First-principles data

| crystal | case | theory | remark | ionization potential (IP) [eV] |
|---|---|---|---|---|
| PtSe2 | sheet, +1% uniaxial strain in its plane, at right angles to a shortest lattice vector, other dimensions held | LAK | - | 6.02 |
| RbF | sheet | r2SCAN meta-GGA | - | 5.90 |
| ordered W0.5Mo0.5SSe | two-dimensional structure | GGA-PBE | - | 5.46 |
| MoSTe | two-dimensional structure, biaxial in-plane strain ε = +1.5% | HSE06@PBE | doubtful | 4.57 |
| ordered InSe0.5S0.5 | two-dimensional structure, biaxial in-plane strain ε = -1.2% | GGA-PBE | doubtful | 6.46 |
| CaCdCl4 | two-dimensional structure, +3% in-plane uniaxial strain perpendicular to the shortest lattice vector, other dimensions fixed | RPBE | - | 7.97 |
| indium monoselenide | two-dimensional structure, uniaxial ΔL/L_0 = -1.6% along the in-plane direction orthogonal to a shortest lattice vector | GGA-PBE | - | 5.97 |
| Bi2In2SeTe5 | sheet | HSE03 | doubtful | 5.44 |
| aluminum chloride | two-dimensional structure, biaxial in-plane strain ε = -1% | GGA-PBEsol | - | 7.83 |
| GeBi2Te4 | two-dimensional structure, biaxial in-plane strain ε = +0.8% | HSE06@PBE | doubtful | 5.47 |
| CoNiO4 | two-dimensional structure | r2SCAN meta-GGA | - | 8.29 |
| PbO | sheet, +3% uniaxial strain in its plane, at right angles to a shortest lattice vector | GGA-PBE | - | 4.52 |
| Cr4S3OBr4 | sheet, +0.5% biaxial strain in its plane | DFT-LDA | doubtful | 5.69 |
| ordered Sn0.5Ge0.5Te | two-dimensional structure | DFT-LDA | doubtful | 4.09 |
| ordered Zr0.5Ti0.5SnS4 | two-dimensional structure | GGA-PBE | - | 6.47 |
| boron antimonide | two-dimensional structure | r2SCAN meta-GGA | - | 4.66 |
| ordered GaTe0.5Se0.5 | two-dimensional structure, +4.5% uniaxial strain along the shortest lattice vector | r2SCAN meta-GGA | doubtful | 5.86 |
| CaH2O2 | sheet, +0.75% biaxial strain in its plane | DFT-LDA | - | 5.18 |
| ordered GeSe0.5Te0.5 | two-dimensional structure, uniaxial ΔL/L_0 = -1% along the in-plane direction orthogonal to a shortest lattice vector | LDA+SOC | - | 4.49 |
| CdBi2Te4 | two-dimensional structure, fixed MnBi2Te4 cell | r2SCAN meta-GGA | - | 5.33 |
| HfSTe | two-dimensional structure, biaxial in-plane strain ε = +0.5% | r2SCAN meta-GGA | - | 4.94 |
| BiInSe3 | two-dimensional structure | TPSS | doubtful | 5.76 |
| ordered Sn0.5Ge0.5Sb2Te4 | two-dimensional structure | PBE+D3(BJ) | doubtful: the k-points may have missed a band edge, or a crossing of bands | 4.84 |
| HfSnSeS3 | two-dimensional structure, uniaxial ΔL/L_0 = -1.6% along the in-plane direction orthogonal to a shortest lattice vector | GGA-PBE | - | 6.34 |